{"formula": "tetragonal AlTaO4 (aluminum tantalate)", "sg": "I4_1md", "case": "(100) surface plane", "xc": "r²SCAN", "ionization energy [eV]": 7.99}
{"formula": "rhombohedral Ag2 Cl6 Sn1 (0001) surface", "sg": "R-3", "xc": "r2SCAN+rVV10", "ionization energy [eV]": 7.08}
{"formula": "orthorhombic Fe1 Mn1 Na1 O4 (010) surface", "sg": "Pmmn", "xc": "r²SCAN", "ionization energy [eV]": 2.02}
{"formula": "orthorhombic La2O3 (lanthanum oxide)", "sg": "Pbcn", "case": "(100) surface plane", "xc": "r²SCAN", "ionization energy [eV]": 3.92}
{"formula": "trigonal Cs1 Sb1 Sc2 Te2 (01-12) surface", "sg": "P-3m1", "xc": "r²SCAN", "ionization energy [eV]": 3.81}
{"formula": "orthorhombic CuInTe2 (copper indium telluride)", "sg": "P2_12_12_1", "case": "(100) surface plane", "xc": "r2SCAN+rVV10", "ionization energy [eV]": 5.14}
{"formula": "orthorhombic Mg1 O5 W1 Y1 (100) surface", "sg": "Pbam", "xc": "r²SCAN", "ionization energy [eV]": 4.38}
{"formula": "monoclinic Ba4 O7 W1 (100) surface", "sg": "C2/c", "xc": "r²SCAN", "ionization energy [eV]": 3.09}
{"formula": "tetragonal Ba3 F3 K1 O8 Zr3 (001) surface", "sg": "P4/nmm", "xc": "r2SCAN+rVV10", "ionization energy [eV]": 4.19}
{"formula": "orthorhombic Cs2 S3 Sn1 (111) surface", "sg": "Cmcm", "xc": "r²SCAN", "ionization energy [eV]": 4.56}
{"formula": "Al5As3Se3", "sg": "Cm", "case": "(010) surface", "xc": "r2SCAN+rVV10", "ionization energy [eV]": 5.46}
{"formula": "tetragonal O6 Sn2 Ti1 (110) surface", "sg": "P4_2/mnm", "xc": "r²SCAN", "ionization energy [eV]": 7.70}
{"formula": "rhombohedral Bi3 O6 Sc1 (11-20) surface", "sg": "R-3", "xc": "r²SCAN", "ionization energy [eV]": 4.72}
{"formula": "tetragonal Br4 Cd1 Pb1 (110) surface", "sg": "I4_1/a", "xc": "r2SCAN+rVV10", "ionization energy [eV]": 7.06}
{"formula": "tetragonal Ac1 Ba2 F5 S1 (103) surface", "sg": "P4/nmm", "xc": "r²SCAN", "ionization energy [eV]": 4.35}
{"formula": "monoclinic B12 Cu1 Li1 Si2 (010) surface", "sg": "Pc", "xc": "r²SCAN", "ionization energy [eV]": 5.03}
{"formula": "tetragonal Bi5 Cu5 O10 Pb4 Se5 Sr1 (001) surface", "sg": "P4/n", "xc": "r2SCAN+rVV10", "ionization energy [eV]": 2.14}
{"formula": "defect chalcopyrite zinc aluminum telluride (100) surface", "xc": "r2SCAN+rVV10", "ionization energy [eV]": 5.53}
{"formula": "tetragonal Ca4 O1 P2 (100) surface", "sg": "I-42d", "xc": "r2SCAN+rVV10", "ionization energy [eV]": 3.80}
{"formula": "Ca2Hf7O16", "sg": "R-3", "case": "(2-1-13) surface", "xc": "r²SCAN", "ionization energy [eV]": 6.73}
{"formula": "monoclinic Bi3 Na1 O8 (401) surface", "sg": "C2/m", "xc": "r2SCAN+rVV10", "ionization energy [eV]": 7.78}
{"formula": "trigonal Cl6 Mg1 Sr2 (0001) surface", "sg": "P-3", "xc": "r2SCAN+rVV10", "ionization energy [eV]": 7.34}
{"formula": "orthorhombic Li3 Na1 Se3 Te1 Ti1 (100) surface", "sg": "Pnma", "xc": "r2SCAN+rVV10", "ionization energy [eV]": 5.50}
{"formula": "TlRhGeSeS3", "sg": "R-3", "case": "(0001) surface", "xc": "r²SCAN", "ionization energy [eV]": 5.07}
{"formula": "NaSbSe2", "sg": "R-3m", "case": "(10-14) surface", "xc": "r2SCAN+rVV10", "ionization energy [eV]": 4.52}
{"formula": "trigonal B3 S1 Se2 (0001) surface", "sg": "P-3m1", "xc": "r2SCAN+rVV10", "ionization energy [eV]": 5.34}
{"formula": "tetragonal Ca1 Cu2 O4 (211) surface", "sg": "I4_1/a", "xc": "r2SCAN+U", "ionization energy [eV]": 5.74}
{"formula": "tetragonal KGaS2 (potassium thiogallate)", "sg": "I-42d", "case": "(110) surface plane", "xc": "r²SCAN", "ionization energy [eV]": 5.60}
{"formula": "monoclinic Br24 In1 Li6 Sn8 (100) surface", "sg": "C2", "xc": "r²SCAN", "ionization energy [eV]": 5.87}
{"formula": "hexagonal B1 H3 N3 Nd1 (10-10) surface", "sg": "P6_3/m", "xc": "r²SCAN", "remark": "4f levels left out", "ionization energy [eV]": 4.39}
{"formula": "rhombohedral As2 Ba1 Pb2 (0001) surface", "sg": "R-3m", "xc": "r2SCAN+rVV10", "ionization energy [eV]": 3.67}
{"formula": "trigonal Al3 Bi3 Se13 W2 (0001) surface", "sg": "P312", "xc": "r2SCAN+rVV10", "ionization energy [eV]": 6.13}